With GGA-PBEsol, we obtain for Ir₃Si₂ (P3̄m1, trigonal) a calculated band gap of 0.00 eV.
Calculations on LaAu₄AgGa₂ (R3̄m, rhombohedral) with GGA-PBEsol yield an elastic modulus C33 of 121.7 GPa, an elastic modulus C44 of 30.08 GPa, a VRH Poisson's ratio of 0.388, a polycrystalline longitudinal sound velocity of 3.329 km s⁻¹, a transverse wave speed c_T in a polycrystalline solid of 1.427 km s⁻¹ and a Debye characteristic temperature from elastic data of 178.6 K.
Calculations on antimony on the silicon site (Sb_Si) in GdMnSi (P4/nmm, tetragonal) (substitution level 1/8) with HISS yield a near-Fermi-level density of states (DOS, window half-width ≈ 0.4 eV) of 0.424 states/eV per atom, a spin polarization near the Fermi level of -22.28 %, a net spin magnetisation per cell of 92.91 Bohr magnetons and a maximum site-projected spin moment of 7.338 Bohr magnetons.
With DSH, we obtain for LN-type zinc metatitanate a calculated largest energy gap near the Fermi level of 5.639 eV and a calculated E_LUMO − E_HOMO of 5.639 eV. In experiments on ZnTiO3 (R-3), the band gap is 3.1 eV.
Calculations on CsLiI₂ (P4/nmm, tetragonal) with HISS yield a calculated band gap of 4.80 eV.
Calculations on Hf₃Zr₂Se₁₀ (C2/m, monoclinic) with r2SCAN+D3(BJ)-ATM (remark: doubtful: it includes the strain energy of another functional's geometry) yield a formation energy from the elements of -1.56 eV/atom.
With HSE, we obtain for the (0001) surface of CrPd3Cu3 (P63/m) (8.8 Å film) (remark: not the ground state) a net spin moment of 0.66 μB per atom.
With GGA-PBEsol, we obtain for NaO₂Br (P2₁/c, monoclinic) a cell volume per atom of 16.7 Å^3/atom.